Calculations on trifluorophosphine [Pnma] (element: P) with the Bethe-Salpeter equation for an X-ray absorption spectrum (on r²SCAN's bands) yield a cross-section at the first peak of the P K edge by the Bethe-Salpeter equation of 1.23 Mb. With the Bethe-Salpeter equation for an X-ray absorption spectrum (on r²SCAN's bands), we obtain for POF3 [R3m] a cross-section at the first peak of the P K edge by the Bethe-Salpeter equation of 1.21 Mb. Calculations on tetrafluorophosphorane [Cmcm] with the Bethe-Salpeter equation for an X-ray absorption spectrum (on r²SCAN's bands) yield a cross-section at the first peak of the P K edge by the Bethe-Salpeter equation of 0.57 Mb. With the Bethe-Salpeter equation for an X-ray absorption spectrum (on r²SCAN's bands), we obtain for SiPF7 [P213] (element: P) a cross-section at the first peak of the P K edge by the Bethe-Salpeter equation of 1.25 Mb.